First-principles data

r2SCAN predicts that TiZr2Sc in Pmmn, #59 has a mean Bader effective charge Q_B of Sc of 0.86 e, a mean Bader effective charge Q_B of Zr of -0.61 e and a mean Bader effective charge Q_B of Ti of 0.36 e.

r2SCAN gives Al3Ga2Sr in C2/m, #12 a mean Bader effective charge Q_B of Sr of 1.36 e, a mean Bader effective charge Q_B of Ga of -1.57 e and a mean Bader effective charge Q_B of Al of 0.60 e.

r2SCAN gives pyrochlore Tc2Dy2O7 a mean Bader effective charge Q_B of Dy of 2.23 e, a mean Bader effective charge Q_B of Tc of 2.14 e and a mean Bader effective charge Q_B of O of -1.25 e.

r2SCAN predicts that In3Ir2RhY3 in P-62m, #189 has a mean Bader effective charge Q_B of Y of 1.70 e, a mean Bader effective charge Q_B of Rh of -1.36 e, a mean Bader effective charge Q_B of Ir of -1.94 e and a mean Bader effective charge Q_B of In of 0.04 e.

r2SCAN+U gives CrMnY2O6 in P21/c, #14 a mean Bader effective charge Q_B of Y of 2.24 e, a mean Bader effective charge Q_B of Mn of 1.81 e, a mean Bader effective charge Q_B of Cr of 1.84 e and a mean Bader effective charge Q_B of O of -1.36 e.

r2SCAN gives SnCo2Ti2 in R-3m, #166 a mean Bader effective charge Q_B of Ti of 1.10 e, a mean Bader effective charge Q_B of Co of -0.83 e and a mean Bader effective charge Q_B of Sn of -0.54 e.

r2SCAN+rVV10 predicts that Bi8Pt3Sr4 in P-4m2, #115 has a mean Bader effective charge Q_B of Sr of 1.37 e, a mean Bader effective charge Q_B of Pt of -1.01 e and a mean Bader effective charge Q_B of Bi of -0.31 e.

r2SCAN+U gives PuS2O8 in R3, #146 a mean Bader effective charge Q_B of Pu of 2.69 e, a mean Bader effective charge Q_B of S of 4.07 e and a mean Bader effective charge Q_B of O of -1.35 e.

r2SCAN gives ZnYGe in P63/mmc, #194 a mean Bader effective charge Q_B of Y of 1.67 e, a mean Bader effective charge Q_B of Zn of -0.36 e and a mean Bader effective charge Q_B of Ge of -1.31 e.

r2SCAN gives Au9Pd4Mg11 in Cmmm, #65 a mean Bader effective charge Q_B of Mg of 1.61 e, a mean Bader effective charge Q_B of Pd of -1.12 e and a mean Bader effective charge Q_B of Au of -1.47 e.

r2SCAN predicts that Pt2Ta3N in P4132, #213 has a mean Bader effective charge Q_B of Ta of 1.44 e, a mean Bader effective charge Q_B of Pt of -1.26 e and a mean Bader effective charge Q_B of N of -1.79 e.

r2SCAN predicts that Mg2K3H7 in I4/mmm, #139 has a mean Bader effective charge Q_B of K of 0.78 e, a mean Bader effective charge Q_B of Mg of 1.65 e and a mean Bader effective charge Q_B of H of -0.81 e.